Computed values

Crystal & Case & Method & Remark & Result \\
\hline
Au3In on InGaAs2(110) & - & r2SCAN meta-GGA & - & interface energy 0.28 J/m² \\
cubic HfB$_{12}$ (111)/orthorhombic MoO$_3$ (100) & - & r2SCAN+rVV10 & - & shortest distance across 1.37 Å; interface dipole -1.30 eV \\
P63/mmc PtSb(10-11) on P61 In2Se3(10-10) & - & r2SCAN+rVV10 & - & shortest distance across 2.51 Å; interface dipole -0.15 eV \\
film of Pt (111) on PdCoO$_2$ (01$\bar{1}$2) & - & r2SCAN+rVV10 & - & work of separation 2.22 J/m²; work of adhesion (at most twice the metal's surface energy) 2.22 J/m²; contact angle 87 degrees; spacing 1.89 Å \\
film of crystalline W$_3$AlN$_4$ on a-HfSiO$_4$, interfacial oxygen 2 nm⁻² & - & r2SCAN meta-GGA & a learned potential made the glass & work function of the parted electrode 5.113 eV; unrelaxed work of separation 1.408 J/m² \\
PdGe(001)/Ge(111) contact with As dopant atoms on interfacial Ge sites & 1.2×10¹⁴ per cm² & r2SCAN meta-GGA & the Fermi level reaches a band edge; an idealized interface; this method failed its lab check & shift of the electron barrier (doped less clean) 0.09 eV \\
WSeS on HfSe2 & - & r2SCAN+rVV10 & - & binding energy 15.61 meV/Å²; spacing 3.424 Å; interface dipole -0.017 eV \\
tetragonal HfO$_2$ (100)/zinc-blende ZnTe (110) interface & - & r2SCAN+rVV10 with HSE06 band edges & - & valence offset (film less substrate) -3.26 eV; conduction offset (film less substrate) 1.01 eV \\
α-Ga$_2$O$_3$ (0001)–NbRh interface & - & r2SCAN meta-GGA & - & interface energy 1.26 J/m² \\
Nb(110) on BeAl2O4(100) (olivine structure) & - & r2SCAN+rVV10 & this method failed a lab check: a work of adhesion's change between two substrates & work of separation 1.99 J/m²; work of adhesion (at most twice the metal's surface energy) 1.99 J/m²; contact angle 101 degrees \\
AlGaN$_2$ (0001)–NbGa$_3$ interface & - & r2SCAN with HSE06 band edges & this method failed its lab check & electron barrier 2.18 eV; hole barrier 2.00 eV \\
P-43m Cu3NbS4(110) on R-3m KLaS2(0001) & - & r2SCAN+rVV10 with HSE06 band edges & - & valence offset (film less substrate) 0.39 eV; conduction offset (film less substrate) -0.48 eV \\
Si (001)–C$_{49}$-TiSi$_2$ interface, with Sc segregation & - & r2SCAN meta-GGA & - & interface energy 1.16 J/m² \\
tetragonal TiAl (101)/tetragonal CuAl$_2$ (110) & - & r2SCAN+rVV10 & - & work of separation 3.10 J/m²; shortest distance across 2.57 Å; contact potential -0.05 eV \\
fergusonite PrNbO$_4$ (110)/rock-salt CdO (100) & - & r2SCAN+rVV10 & - & work of separation 0.97 J/m²; shortest distance across 2.27 Å; interface dipole -0.41 eV \\
Pm-3m TmIn3(100) on I-43d Bi4Si3O12(100) & - & r2SCAN+rVV10 with HSE06 band edges & this method failed a lab check: a barrier's change between two metals on one substrate; 4f levels left out & hole barrier 2.58 eV \\
MoSSe on WSSe & - & r2SCAN+rVV10 with HSE06 band edges & - & electron barrier from the lower sheet into the upper -0.319 eV \\
hexagonal SrAgP (10$\bar{1}$0)/monoclinic VS$_4$ (11$\bar{1}$) interface & - & r2SCAN+rVV10 with HSE06 band edges & - & valence offset (film less substrate) 1.46 eV; conduction offset (film less substrate) 0.84 eV \\
orthorhombic Ca$_2$SiO$_4$ (100)/rhombohedral RbTbSe$_2$ (10$\bar{1}$1) & - & r2SCAN+rVV10 & - & work of separation 0.64 J/m²; shortest distance across 2.72 Å; interface dipole -0.13 eV \\
CdZnTe$_2$ (001)–Mg interface & - & r2SCAN with HSE06 band edges & this method failed a lab check: a barrier's change between two contacts on one III–V crystal; this method failed a lab check: a barrier's change between two nitrides or other such compounds on Si or Ge & electron barrier 0.27 eV; hole barrier 1.20 eV \\
I-42d AgGaSe2(101) on Ibam SiSe2(010) & - & r2SCAN+rVV10 with HSE06 band edges & - & valence offset (film less substrate) 1.09 eV; conduction offset (film less substrate) -0.18 eV \\
α2-Ti$_3$Al (0001)/spinel ZnRh$_2$O$_4$ (111) & - & r2SCAN+rVV10 & this method failed a lab check: work of separation & work of separation 5.00 J/m² \\
film of crystalline W on a-HfSiO$_4$, interfacial oxygen 2 nm⁻² & - & r2SCAN meta-GGA & a learned potential made the glass & work function of the parted electrode 4.843 eV; unrelaxed work of separation 1.670 J/m² \\
hexagonal Cr$_2$AlC (0001)/trigonal La$_2$O$_2$Se (01$\bar{1}$1) interface & - & r2SCAN+rVV10 with HSE06 band edges & this method failed a lab check: a barrier's change between two metals on one substrate & electron barrier 0.67 eV; hole barrier 2.59 eV \\